First-principles data

DD-RSH-CAM predicts that lutetium at the barium position in Ba3Bi2Na3Sb [No. 157] (1 in every 9 substituted) has a theoretical largest energy gap near the Fermi level of 0.636 eV and a largest single-site spin moment (m_max) of 0.055 μB.

hybrid DFT (HSE06) gives the (100) surface of LaSe2 [Immm] (4.3 Å film) an electron affinity of 2.99 eV.

hybrid DFT (HSE06) predicts that Ge2Ni3Pd3Si [No. 189] has a theoretical electronic band gap of 0.00 eV.

DFT (LDA) gives a two-dimensional (2D) nanosheet of BiClTe [No. 186] (3-layer-thick film) a cleavage energy of 0.34 J/m².

hybrid DFT (HSE06) gives the (10-11) surface plane of As2O6Ra [No. 162] (thickness t = 7.0 Å) an electron affinity of 1.97 eV.

BEEF-vdW gives the (10-10) surface of NbCo [P63/mmc] (8.6 Å film) (remark: doubtful: it includes the strain energy of another functional's geometry) a surface energy of 2.72 J/m².

DFT (PBEsol) gives the (001) surface plane of AsGaNa [No. 12] (thickness t = 7.1 Å) a valence band maximum below the vacuum level of 3.19 eV.

r2SCAN+SOC gives phosphorus at the tin position (site 2 of 4) in ordered Sn0.4Ge0.2Si0.4 [No. 1] (1 in every 12 substituted) (remark: doubtful: it includes the strain energy of another functional's geometry) a substitution energy of 0.38 eV.

r2SCAN+D3(BJ) gives a two-dimensional (2D) nanosheet of Cl2PtS2 [No. 12] (3-layer-thick film) an electron affinity of 6.19 eV.

hybrid DFT (HSE06) gives the (100) surface plane of Al4As3GaP2 [No. 44] (thickness t = 7.9 Å) an electron affinity of 4.01 eV.

hybrid DFT (HSE06) predicts that Fe2Hf2Zn [No. 127] has an electronic density of states near the Fermi level (within about 0.4 eV) of 0.585 states/eV per atom, a DOS spin polarization near EF of 10.62 % and a largest single-site spin moment (m_max) of 2.686 μB.

DFT (r2SCAN) gives mercury at the aluminum position (site 1 of 2) in Al2As6BGa3 [No. 156] (1 in every 6 substituted) a lattice constant a of 3.924 angstrom, a unit-cell parameter c of 19.40 angstrom, an average distance from the impurity site to the 4 nearest atoms of 2.586 angstrom and a volume change per atom of 1.011 %.

DFT (PBEsol) predicts that a neutral silicon-site vacancy (site 5 of 6) in ordered Sn0.1Ge0.3Si0.6 [No. 8] (pure-element reservoirs, 30-atom supercell) (remark: doubtful) has a defect formation energy of 1.75 eV.

SCAN0 gives Mg4ZnSTeSe3 [P1] a strong-absorption edge at α = 10 × 10⁴ cm⁻¹ of 5.174 eV, a reflectance at 589 nm of 13.10 %, a n(589 nm) of 2.135, a k (589 nm) of 0.000, a n(193 nm) of 3.119 and a k (193 nm) of 0.941.

DFT (r2SCAN) predicts that mercury at the cadmium position (next to 1 S and 3 Se) in Cd2Mg2S3Se [No. 156] (1 in every 8 substituted) has a lattice constant a of 4.136 angstrom, a unit-cell parameter c of 13.45 angstrom, an average distance from the impurity site to the 4 nearest atoms of 2.616 angstrom and a volume change per atom of 0.143 %.

r2SCAN+rVV10 gives MoRh3Zn2 [P4/mmm] a theoretical electronic band gap of 0.00 eV.

DFT (PBEsol) gives the (100) surface plane of CaPRh [No. 109] (thickness t = 8.2 Å) a theoretical electronic band gap of 0.00 eV.

SG4 gives Co3SiGe3 [Cm] an electronic density of states near the Fermi level (within about 0.4 eV) of 0.811 states/eV per atom.

DFT (LDA) predicts that a neutral Sb-on-Cd antisite in CsKCd2Sb2 [P-3m1] (24-atom cell) (remark: doubtful: the moment doesn't fit the electron count, so bands are partly filled on this k-mesh) has a cell spin magnetic moment of 0.589 μB and a largest single-site spin moment (m_max) of 0.262 μB.

HSE06+D3(BJ) predicts that a two-dimensional (2D) nanosheet of ordered PtSe1.8Te0.2 [No. 8] (2-layer-thick film) (remark: doubtful) has a valence band maximum below the vacuum level of 5.41 eV.

PBEsol+DMFT predicts that Ge substituting for Mn in AlB2-type MnB2 [P6/mmm] (1 in 8) (remark: not the ground state) has a largest long-lived d-shell local moment in the paramagnetic state of 2.699 μB and a maximum instantaneous local moment of a d shell of 3.116 μB.

DFT (r2SCAN) gives a neutral Sb vacancy (site 2 of 3) in Ca2Rh3CuSb4 [P-4m2] (30-atom cell, from the pure elements) a defect formation energy of 1.67 eV.

vdW-DF-cx predicts that Au3BiCa4 [No. 166] has an E_form of -0.81 eV atom⁻¹.

DFT (PBEsol) gives a neutral ruthenium-site vacancy in Ga5RuU [No. 123] (pure-element reservoirs, 28-atom supercell) a defect formation energy of 1.85 eV.